Task: estimate the DFT-LDA result for the (11-20) face of Cd4ZnSSe4 in R3m, rhombohedral (4.2 Å thin film).
Answer: E_vac − E_VBM 6.0 eV

Q: What does HSE06 hybrid DFT give for Cl substituting for S in a sheet of SrS2O6 (25% Cl) (remark: doubtful)?
A: The E_vac − E_VBM is 7.5 eV.

Q: What does PBEsol+D3 give for the (1 0 0) face of anti-K2NiF4-type K4OBr2 (12.8 Å thin film)?
A: The E_vac − E_VBM is 2.2 eV.

Task: estimate the HSE06 hybrid DFT result for the (1 0 0) face of Cs2Tl3Cl5 in C2/m, monoclinic (13.3 Å thin film).
Answer: E_vac − E_VBM 5.8 eV

Task: estimate the r2SCAN meta-GGA result for the (11-20) face of Pb3Sn2S2Se3 in R3m, rhombohedral (4.2 Å thin film).
Answer: E_vac − E_VBM 4.8 eV

Task: estimate the HSE06 hybrid DFT result for a sheet of ScOBr.
Answer: E_vac − E_VBM 8.1 eV

Q: What does r2SCAN meta-GGA give for the (100) surface of CsRbH2Cl4 in I422 (3.6 Å film)?
A: The E_vac − E_VBM is 7.2 eV.

Task: estimate the r2SCAN meta-GGA result for Br-site Te (Te_{Br}) in a sheet of Sr2SeBr2 (1 in every 14 substituted).
Answer: E_vac − E_VBM 6.4 eV

Q: What does r²SCAN+D3(BJ)-ATM give for the (1 1 0) face of Fr2RbLuF6 in Fm-3m, cubic (13.6 Å thin film)?
A: The E_vac − E_VBM is 6.4 eV.

Q: What does TM give for the (0 0 1) face of Ge2Si3 in C2/c, monoclinic (hydrogen-terminated film, 9.3 Å thick)?
A: The E_vac − E_VBM is 4.8 eV.

Q: What does DFT (PBEsol) give for the (11-20) face of Ba2TlPCl2 in P-6m2, hexagonal (6.6 Å thin film)?
A: The E_vac − E_VBM is 2.8 eV.

Q: What does DFT (PBEsol) give for the (0 1 0) face of Pb5Sn2Se7 in C2/m, monoclinic (13.4 Å thin film)?
A: The E_vac − E_VBM is 4.4 eV.